Computed values

Crystal & Case & Theory & Remark & Result \\
\hline
protonolysis reaction SiH₂IOH(g) + H₂O(g) → SiH₂(OH)₂(g) + HI(g) & - & ωB97M-V//ωB97X-D3(BJ) & this method missed its lab check on activation energies & ΔH‡ (298 K, singlet path, vs. separated reactants) 41.4 kJ mol⁻¹ \\
gas-phase ligand-exchange reaction GeCl₄ + SiF₄ → GeCl₃F + SiClF₃ & - & CCSD(T)//ωB97X-D3(BJ) & not checked against measurements; its basis overbinds saddles with such heavy atoms, so the barrier is probably too low & ΔH‡ (298 K, singlet path, vs. separated reactants) 185.6 kJ mol⁻¹ \\
gas-phase reaction of Rh(CH₂CHCH₂)(CO)₂ with SiHCl₃ giving the oxidative-addition product RhH(CH₂CHCH₂)(SiCl₃)(CO)₂ & - & r²SCAN-D4//ωB97X-D3(BJ) & the same calculation in ωB97M-V missed its lab check on activation energies & ΔH‡ (298 K, singlet path, vs. separated reactants) -4.4 kJ mol⁻¹ \\
the gas-phase abstraction MoO2(acac)2 + OH → MoO2(CH3C(O)CHC(CH2)O)(acac) + H2O & acac: acetylacetonate & r²SCAN-D4//ωB97X-D3(BJ) & the same calculation in ωB97M-V missed its lab check on activation energies & activation enthalpy ΔH‡ at 298 K for the doublet pathway from isolated reactants -39.3 kJ mol⁻¹ \\
protonolysis reaction Nb(CH₃)₃Cl₂(g) + CH₃OH(g) → Nb(CH₃O)(CH₃)₃Cl(g) + HCl(g) & - & PBE0-D3(BJ)//ωB97X-D3(BJ) & the same calculation in ωB97M-V missed its lab check on activation energies & ΔH‡ (298 K, singlet path, vs. separated reactants) 14.1 kJ mol⁻¹ \\
protonolysis reaction Ta(CH₃)₃Cl₂(g) + N₂H₄(g) → Ta(NH₂NH)(CH₃)₂Cl₂(g) + CH₄(g) & - & PBE0-D3(BJ)//ωB97X-D3(BJ) & the same calculation in ωB97M-V missed its lab check on activation energies & ΔH‡ (298 K, singlet path, vs. separated reactants) 10.0 kJ mol⁻¹ \\
gas-phase ligand exchange Rh(C2H4)2(acac) + Si2H6 → RhH(C2H4)2 + CH3C(O)CHC(CH3)OSiH2SiH3 & acac: acetylacetonate & ωB97M-V//ωB97X-D3(BJ) & not checked against measurements; the saddle lies below the separated products & ΔH‡ (298 K, singlet path, vs. separated reactants) 83.5 kJ mol⁻¹ \\
the gas-phase protolysis Ta(CH3)3(OH)Cl + H2O → Ta(CH3)3(OH)2 + HCl & - & CCSD(T)//ωB97X-D3(BJ) & the same calculation in ωB97M-V missed its lab check on activation energies; its basis overbinds saddles with such heavy atoms, so the barrier is probably too low & ΔH‡ (298 K, singlet path, vs. separated reactants) 32.8 kJ mol⁻¹ \\
protonolysis reaction AlFI₂(g) + HI(g) → AlI₃(g) + HF(g) & - & CCSD(T)//ωB97X-D3(BJ) & the same calculation in ωB97M-V missed its lab check on activation energies; the saddle lies below the separated products; its basis overbinds saddles with such heavy atoms, so the barrier is probably too low & ΔH‡ (298 K, singlet path, vs. separated reactants) 8.0 kJ mol⁻¹ \\
gas-phase reaction (MeCp)Rh(1,3-chd) + HCOOH → Rh(HCOO)(1,3-chd) + MeCpH & MeCpH: 1-methylcyclopentadiene, chd: 1,3-cyclohexadiene & r²SCAN-D4//ωB97X-D3(BJ) & the same calculation in ωB97M-V missed its lab check on activation energies; the saddle lies below the separated products & ΔH‡ (298 K, singlet path, vs. separated reactants) 80.0 kJ mol⁻¹ \\
protolysis of Rh(EtCp)(CO)2 with HCOOH in the gas phase, yielding Rh(HCOO)(CO)₂ + EtCpH & EtCpH: 1-ethylcyclopentadiene & PW6B95-D3(BJ)//ωB97X-D3(BJ) & the same calculation in ωB97M-V missed its lab check on activation energies; part of the path wasn't followed, so the barrier may be higher & ΔH‡ (298 K, singlet path, vs. separated reactants) 96.0 kJ mol⁻¹ \\
protolytic ligand substitution of Al(CH₃)₂Cl(g) with CH₃CH(CH₃)OH(g) that produces Al(CH₃CH(CH₃)O)(CH₃)Cl(g) and releases CH₄(g) & - & PW6B95-D3(BJ)//ωB97X-D3(BJ) & the same calculation in ωB97M-V missed its lab check on activation energies & ΔH‡ (298 K, singlet path, vs. separated reactants) -26.3 kJ mol⁻¹ \\
gas-phase addition Mo((CH3)3CN)2Cl2 + HCl → Mo((CH3)3CNH)((CH3)3CN)Cl3 & - & ωB97M-V//ωB97X-D3(BJ) & not checked against measurements & ΔH‡ (298 K, singlet path, vs. separated reactants) 11.2 kJ mol⁻¹ \\
protonolysis reaction Al(C₂H₅)₂(OH)(g) + H₂O(g) → Al(C₂H₅)(OH)₂(g) + C₂H₆(g) & - & PBE0-D3(BJ)//ωB97X-D3(BJ) & the same calculation in ωB97M-V missed its lab check on activation energies & ΔH‡ (298 K, singlet path, vs. separated reactants) -20.5 kJ mol⁻¹ \\
protonolysis reaction SiBr₄(g) + H₂O₂(g) → SiBr₃OOH(g) + HBr(g) & - & r²SCAN-D4//ωB97X-D3(BJ) & the same calculation in ωB97M-V missed its lab check on activation energies & ΔH‡ (298 K, singlet path, vs. separated reactants) 72.1 kJ mol⁻¹ \\
gas-phase ligand-exchange reaction WH(CH₃)₅ + AlH₃ → WH₂(CH₃)₄ + AlH₂(CH₃) & - & ωB97M-V//ωB97X-D3(BJ) & not checked against measurements; the saddle lies below the separated products & ΔH‡ (298 K, singlet path, vs. separated reactants) -122.1 kJ mol⁻¹ \\
gas-phase ligand-exchange reaction SiF₂(CH₃)₂ + Al(CH₃)₃ → SiF(CH₃)₃ + Al(CH₃)₂F & - & r²SCAN-D4//ωB97X-D3(BJ) & not checked against measurements & ΔH‡ (298 K, singlet path, vs. separated reactants) 48.1 kJ mol⁻¹ \\
gas-phase reaction MoCp2 + Si(OOH)(OSiH3)3 → MoH(OOSi(OSiH3)3)Cp2 & second reactant: a molecular model of a hydroperoxide; surface modeled: silica & PBE0-D3(BJ)//ωB97X-D3(BJ) & not checked against measurements & enthalpy of activation at 298 K (triplet pathway, from separated reactants) 37.6 kJ mol⁻¹ \\
gas-phase reaction MoCp2 + Si(NH2)(OSiH3)3 → MoH(NHSi(OSiH3)3)Cp2 & second reactant: a molecular model of an amino group on oxide; surface modeled: silicon oxynitride & PBE0-D3(BJ)//ωB97X-D3(BJ) & not checked against measurements & enthalpy of activation at 298 K (triplet pathway, from separated reactants) 122.6 kJ mol⁻¹ \\
the gas-phase protolysis HfCl4 + (CH3)3CNH2 → Hf((CH3)3CNH)Cl3 + HCl & - & PBE0-D3(BJ)//ωB97X-D3(BJ) & the same calculation in ωB97M-V missed its lab check on activation energies; the saddle lies below the separated products & ΔH‡ (298 K, singlet path, vs. separated reactants) 48.9 kJ mol⁻¹ \\
gas-phase ligand exchange PtH2(CH3)Cp + SiH4 → PtH3Cp + SiH3CH3 & - & CCSD(T)//ωB97X-D3(BJ) & not checked against measurements; part of the path wasn't followed, so the barrier may be higher; a far lower saddle may exist; its basis overbinds saddles with such heavy atoms, so the barrier is probably too low & ΔH‡ (298 K, singlet path, vs. separated reactants) 174.9 kJ mol⁻¹ \\
gas-phase addition MoO2Cl2 + SiCl(CH3)3 → MoO(Si(CH3)3(O))Cl3 & - & r²SCAN-D4//ωB97X-D3(BJ) & not checked against measurements & ΔH‡ (298 K, singlet path, vs. separated reactants) 79.2 kJ mol⁻¹ \\
the gas-phase abstraction Al(C2H5)3 + NH2 → Al(C2H4)(C2H5)2 + NH3 & - & ωB97M-V//ωB97X-D3(BJ) & this method missed its lab check on activation energies; the saddle lies below the separated products & activation enthalpy ΔH‡ at 298 K for the doublet pathway from isolated reactants -94.5 kJ mol⁻¹ \\
abstraction Al(CH₃CH(CH₃)O)(CH₃)₂ + O → Al(CH₃C(CH₃)O)(CH₃)₂ + OH in the gas phase & - & ωB97M-V//ωB97X-D3(BJ) & this method missed its lab check on activation energies; the saddle lies below the separated products & enthalpy of activation at 298 K (triplet pathway, from separated reactants) -124.6 kJ mol⁻¹ \\